DFT results

| Formula | System | Method | Remark | Result |
|---|---|---|---|---|
| amorphous SiO2 with 4.1 Si-CH3 per nm² | etch step (*O)3Si(CH3) + HF(g) + H2O(g) → (*O)2SiF(CH3) + *OH + H2O(g) (HF breaking the Si-O back bond, with H2O as the proton's relay), at the Si that starts bonded to O at 1.61, O at 1.64, O at 1.66 and C at 1.84 Å, whose 1.66 Å bond breaks, 1.45 nm² cell | r2SCAN+rVV10 | one patch of a glass that a learned potential made; one site of one small amorphous model | pre-reaction highest occupied energy level of the slab with respect to vacuum -7.25 eV; energy of the lowest unoccupied state of the initial slab, referenced to vacuum -1.11 eV; change in outward dipole moment per cell from the initial surface to the transition state -0.30 e Å |
| ZrO2 (polar orthorhombic, Pca2_1) co-doped with Y on 6.25% and Ge on 3.12% of cation sites, with charge-compensating vacancies on 1.56% of the O sublattice | unstressed, one Zr29Y2GeO63 SQS, uniform polarization inversion, polar → tetragonal → reversed polar | DFT (LDA) | the same calculation in r2SCAN+rVV10 missed its lab check; real films switch at far lower fields | E_c (intrinsic, max. path slope, forward) 11.9 MV/cm; theoretical intrinsic coercivity from the steepest slope of the polarization-reversal path, backward 9.6 MV/cm |
| Cl-passivated Si(001)-(2×1) | reaction GeH2(g) + Cl* → GeH2Cl* (insertion in a surface bond) at a surface Ge atom next to Ge, in-plane supercell area 2.36 nm² | ωB97M-V//r2SCAN+rVV10 with a CCSD(T) cluster correction | not checked against measurements | adsorption energy before reaction (negative if bound) -0.44 eV; E_rxn (product vs. separated reactants) -2.23 eV |
| gas-phase dissociative electron attachment e⁻ + SnMe2(NH2) → SnMe(NH2)⁻ + CH3 | - | PBE0-D3(BJ)//ωB97X-D3(BJ) | not checked against measurements | thermodynamic threshold (T = 0 K) 0.88 eV |